Calculated properties

| Crystal | System | Functional | Remark | Stable charge state q at E_F = E_V (amorphous HfO₂) [e] | Stable charge state at the CBM of amorphous HfO₂ [e] |
|---|---|---|---|---|---|
| O vacancy with 2 added H atoms near the amorphous HfO₂/amorphous SiO₂ interface | 1.5 angstroms inside the SiO₂ (amorphous) from interface 1 | TASK | one site in one model; shallow levels aren't counted; the passivant doesn't stay bonded at the defect; includes a wider rearrangement of the stack; its depth differs with its charge | 4 | 0.00 |